Computed values

crystal & space group & case & theory & remark & result \\
\hline
WO3 & P2_1/c & F in an interstitial position (F_i) & r²SCAN & the guest may have taken a host atom's site & F–W nearest-neighbour bond length for charge +3 2.06 Å \\
2H-WSe2 & P6_3/mmc & F dopant on a Se site (F_Se) & DD-RSH-CAM & - & F–W nearest-neighbour bond length for charge +1 2.21 Å; displacement of F from the lattice site in charge state +1 0.50 Å; F–W nearest-neighbour bond length for charge 0 2.14 Å; displacement of F from the lattice site in charge state 0 0.51 Å; F–W nearest-neighbour bond length for charge -1 2.12 Å; displacement of F from the lattice site in charge state -1 0.61 Å \\